First-principles data

[HSE03] Co1 Fe1 Pd2 (#44), same cell size and shape as Mn₂FeCo: average DOS within approximately ±0.2 eV of the Fermi level = 0.387 states/eV per atom, spin polarisation in the vicinity of the Fermi level = -54.98 %, largest atomic spin magnetic moment = 3.249 μ_B
[PBEsol+U+SOC] In1 N1 Nd2 O3 (#107): magnetic moment per atom = 0.8 μ_B/atom
[GLLB-SC] Si1 Sn1 (#82), +1.6% (001) biaxial strain (remark: doubtful): CBM effective mass = 0.28 m0
[HSE06] Mn2Pd3Ge (P-3m1), at 6 GPa: average DOS within approximately ±0.2 eV of the Fermi level = 0.308 states/eV per atom, spin polarisation in the vicinity of the Fermi level = -7.02 %, Hill shear modulus = 38.23 GPa, Young's modulus (Voigt–Reuss–Hill average) = 106.5 GPa, c11 = 242.4 GPa, c12 = 136.0 GPa
[r²SCAN] Mn1 Na3 O4 (#121): E_f = -1.8 eV/atom
[N12] Ac2 Cd1 O4 (#139) (remark: doubtful): CBM effective mass = 0.55 m0
[SCAN+rVV10] As1 Ga1 S4 (#82) (remark: doubtful): harmonic mean of the directional hole effective masses = 0.888 m0
[PET-OMAD-S (machine-learned potential)] As1 Cu1 Se4 (#109): lowest zone-center optical phonon frequency (negative if imaginary) = -75.61 cm^-1